Computed values

Crystal; Symmetry; Functional; Result
hexagonal Y₃IrGa₃Sn₂; P6̄2m, hexagonal; r2SCAN; "position of the reflectivity dip 420 nm; reflectance R(λ_dip) 49 %"
orthorhombic YbPdAl₂; Cmcm, orthorhombic; r2SCAN; "ħω_p 4.02 eV; RMS Fermi velocity 3.88 ×10⁵ m/s; electrical resistivity times electron MFP 12.6 ×10⁻¹⁶ Ω m²; lowest free-carrier plasma energy 3.79 eV; plasma frequency along the direction where it is highest 4.20 eV; ρλ along the most favorable axis 11.8 ×10⁻¹⁶ Ω m²"